[r2SCAN+rVV10 on rev-vdW-DF2 geometries] bare Al(111), ordered monolayer of the alkyne C12H5F17 (R-C≡CH → RCC* + ½ H2, R = 1H,1H,2H,2H-perfluorodecyl), 2.9 molecules per nm², 1 per cell (remark: not checked against measurements): Φ_bare = 4.13 eV
[rev-vdW-DF2//r2SCAN+rVV10] Si(110), with one H on each top Si atom, etch step (*Si)(*SiH)2Si• + IF5(g) → (*Si)(*SiH)2SiF + IF4(g) (the dangling bond taking F from IF5), 1.25 nm² cell (remark: r2SCAN+rVV10 missed its lab check on barriers; a state is metallic, and so sensitive to the k-mesh; semilocal DFT tends to lower or remove radicals' barriers): E_a,rev (from adsorbed products) = 2.28 eV, overall energy barrier (largest increase from any state to a subsequent one, including desorption) = 0.75 eV
[HSE06] B4 zinc oxide, H_i–In_Zn center, total spin moment of 1 μB in the +1 charge state and 0 μB in the 0 charge state, with a metastable structure in the 0 charge state (remark: one charge is never the lowest (negative U); the pair isn't bound at some charges; such values missed their lab check): photoluminescence linewidth at 0 K for recombination of a valence-band hole with the defect in charge state 0 = 0.40 eV
[DD-RSH-CAM] Si2CN4 (space group Aea2), Cu on Si's site (remark: the carriers may be the host's own; a charge may not be stable; a further charge may be stable; this method missed its lab check): max. stable charge state q = 3 e, lower limit of the stable charge states = -3 e
[r2SCAN+rVV10] trimethylindium on clean Au(111), adsorbed without dissociation, 0.86/nm² (remark: this method missed its lab check; the real surface's reconstruction is left out; at best metastable, as a reacted form is lower in r2SCAN+rVV10): ΔE_ads (negative means binding) = -1.11 eV
[binary-encounter-Bethe (BEB) theory on G0W0 levels//ωB97X-D3(BJ)] gaseous RuI2(CO), name: carbonyldiiodoruthenium (remark: not checked against measurements): peak value of the total electron ionisation cross-section Q_ion = 19.5 Å², energy of the electron-impact ionisation cross-section maximum = 62 eV
[ωB97M-V//ωB97X-D3(BJ)] gas-phase protolysis Ta(N(CH3)2)5 + CH3OH → Ta(N(CH3)2)4(CH3O) + HN(CH3)2: Eckart transmission coefficient for the highest-energy transition state at 100 °C = 1, Eckart transmission coefficient for the highest-energy transition state at 200 °C = 1, Eckart transmission coefficient for the highest-energy transition state at 300 °C = 1, Eckart transmission coefficient for the highest-energy transition state at 400 °C = 1
[CCSD(T)//ωB97X-D3(BJ)] the gas-phase dissociation TiF4(NCMe) → TiF3(NCMe) + F, NCMe: acetonitrile (remark: not checked against measurements; some of this molecule's thresholds have a large triples correction): BDE(0 K) = 5.45 eV
[r2SCAN+rVV10] clean (100) surface of NiO, etch step SOCl2(g) → Cl (on 1 Ni) + SOCl (on 2 Ni and 1 O), with the surface's Ni-O parted (SOCl2 breaking its S-Cl bond), 1.38 nm^2 surface supercell (remark: no Hubbard U; the saddle covers only a later part of the step; the saddle may be that of another motion): zero-point energy correction to the transition-state energy, relative to the separated reactants = 0.02 eV
[rev-vdW-DF2] reaction Ni(acac)2* → Ni(CH3C(O)CHC(CH2)O)(acac)* + H* on Ni/Si-terminated NiSi(111) precovered with 3.9 CH3 per nm², 1.54 nm² cell, acac: acetylacetonate (remark: this method missed its lab check on clean surfaces' barriers; it binds differently on the clean surface): transition-state destabilisation relative to the clean surface, both energies referenced to the gas (positive = less stable) = 1.76 eV
[HSE06 on r2SCAN geometries] a-HfO2, initially bare, after adding HF at 0.8 nm⁻², recoil ejection of HfF from the surface, surface-normal impulse toward the vacuum on all of HfF, linked to the slab by 5 Hf–O bonds, its Hf located 2.00 Å below the uppermost atom, 1.19 nm² cell at 0 K (remark: not checked against measurements; a learned potential made the glass): energy cost of removing a neutral HfF group with both fragment and surface held rigid = 19.32 eV
[HSE06] rhombohedral LAO (space group R-3c), Cu_Al, total magnetization (μB): 2 for q = 0, 1 for q = -1: (0/-) level relative to the valence band maximum = 1.93 eV, (0/-) level's depth below the conduction band minimum = 3.54 eV
[RPBE//r2SCAN+rVV10] iridium (100) surface, bare before adsorption, with 13.6 × 10¹⁴ Br atoms/cm² adsorbed, 1.18 nm^2 surface supercell (remark: a rebuilt layer, which a real surface needn't reach; r2SCAN+rVV10 missed its lab check on level shifts): work function Φ = 5.70 eV, work function shift with respect to the unmodified surface = 0.30 eV
[PBEsol] AlN(10-10) passivated with one NH2 group on every outermost Al and one H atom on every outermost N, band of the bend of NH bonded to three Al (the 3rd highest in wavenumber of 3 such; 2 modes per cell) at the reacting site after the step N-H* + N-Hf(NH2)3* → (N)2Hf(NH2)2* + NH3 (earlier: HfCl4 binds at N-H and loses Cl as HCl, then NH3 replaces the grafted group's Cl with NH2, releasing HCl (three times)), supercell cross-section 0.9 nm² (remark: not checked against measurements; the product may have lower forms; rough, from few k-points): IR intensity per cell summed over both in-plane directions = 400 km/mol
[r2SCAN] cubic BN (F-43m) with Si/(Si+N) = 6.25% (5.3×10²¹ cm⁻³), periodic doping, neutral charge state, lattice vectors held at pristine r2SCAN values, -43m symmetry at the dopant (remark: not checked against measurements; another form is close in energy, and other methods may prefer it): average distance from Si to its nearest neighbors = 1.804 Å, Si offset from the regular lattice position = 0.00 Å, magnetic moment per dopant atom = 1 Bohr magnetons, mean nearest-neighbour distance at the substitution site in the pristine host = 1.563 Å, average relative change in lattice parameter for an unconstrained cell = 2.189 %, ratio of linear lattice strain to dopant concentration, ε/N = 4.12 Å^3
[HSE06 ΔSCF on r2SCAN+rVV10 geometries] a-Al2O3 (7.2 OH/nm²), N atom (in C10H31N5Ta; bonded to 2 C and Ta; one of 4 alike) of reacted Ta(NMe2)5 (turned into C10H31N5Ta (with H from the slab, on O)), adsorbed at a surface density of 0.45 × 10¹⁴ per cm² (remark: not checked against measurements; one small patch, and a learned potential made the glass; the surface is metastable, as it has a lower form; other products may be lower): core-level N 1s binding-energy shift relative to N bonded to 2 C and Ta in gaseous Ta(NMe2)5, a mean over 5 such atoms = 0.01 eV